First-principles data

Q: What does r2SCAN with HSE06 band edges give for the Mn$_{\mathrm{Ag}}$ defect in Ag$_{5}$KS$_{3}$ (space group P$\bar{6}$2c) (site 6h at 0.31 0.0 0.25) (remark: further charges may be stable)?
A: The no. of unpaired e⁻ (charge +1) is 5.

Q: What does r2SCAN with HSE06 band edges give for the N$_{\mathrm{O}}$ defect in Cu$_{2}$InO$_{4}$Sc (space group P$\bar{3}$m1) (site 2d at 1/3 2/3 0.41) (remark: further charges may be stable)?
A: The no. of unpaired e⁻ (charge 0) is 1 and the no. of unpaired e⁻ (charge -1) is 0.00.

Task: estimate the r2SCAN+rVV10 with HSE06 band edges result for Sn vacancy in Janus SnSeS (space group P3m1).
Answer: no. of unpaired e⁻ (charge +4) 0.00, no. of unpaired e⁻ (charge +2) 0.00, no. of unpaired e⁻ (charge +1) 1 and no. of unpaired e⁻ (charge 0) 0.00

Q: What does r2SCAN with HSE06 band edges give for the Sb$_{\mathrm{Te}}$ defect in tellurium(IV) oxide (space group Fdd2)?
A: The no. of unpaired e⁻ (charge +1) is 0.00, the no. of unpaired e⁻ (charge 0) is 1 and the no. of unpaired e⁻ (charge -1) is 0.00.

Q: What does r2SCAN with HSE06 band edges give for the Ni$_{\mathrm{i}}$ defect in lead zirconate titanate 50/50 (space group R3m) (remark: further charges may be stable)?
A: The no. of unpaired e⁻ (charge +4) is 0.00, the no. of unpaired e⁻ (charge +3) is 1, the no. of unpaired e⁻ (charge +2) is 0.00, the no. of unpaired e⁻ (charge +1) is 1 and the no. of unpaired e⁻ (charge 0) is 0.00.

Task: estimate the r2SCAN+rVV10 with HSE06 band edges result for Al vacancy in AuAlTe2 (space group Ibam).
Answer: no. of unpaired e⁻ (charge +1) 0.00, no. of unpaired e⁻ (charge 0) 1, no. of unpaired e⁻ (charge -1) 0.00, no. of unpaired e⁻ (charge -2) 1 and no. of unpaired e⁻ (charge -3) 0.00

Task: estimate the r2SCAN+rVV10 with HSE06 band edges result for the Li$_{\mathrm{Cd}}$ defect in CdMgTe$_{2}$ (space group Pmc2$_{1}$) (remark: further charges may be stable).
Answer: no. of unpaired e⁻ (charge 0) 1 and no. of unpaired e⁻ (charge -1) 0.00

Q: What does r2SCAN with HSE06 band edges give for the Lu$_{\mathrm{i}}$ defect in M-type lutetium orthotantalate?
A: The no. of unpaired e⁻ (charge -3) is 0.00.